Simulation summary

Within rev-vdW-DF2, *Al(CH₃)Cl → *Al(CH₃) + *Cl over Rh(111) (remark: the saddle is mainly another motion than the bond's breaking) is found to have a dTS(Al-Cl), breaking bond of 2.40 Å, a modulus of the imaginary harmonic frequency of the transition structure on a rigid slab of 55 cm⁻¹, a q_ads(TS), net Bader charge of 0.77 e and a ZPE correction to the forward barrier of -0.01 eV.
Within rev-vdW-DF2, the loss of one Cl atom from adsorbed Al(C₂H₅)Cl₂ to the Al/Ir-terminated IrAl(110) surface, leaving Al(C₂H₅)Cl* and Cl* is found to have a dTS(Al-Cl), breaking bond of 2.87 Å, a modulus of the imaginary harmonic frequency of the transition structure on a rigid slab of 93 cm⁻¹, a q_ads(TS), net Bader charge of 0.03 e and a ZPE correction to the forward barrier of -0.01 eV.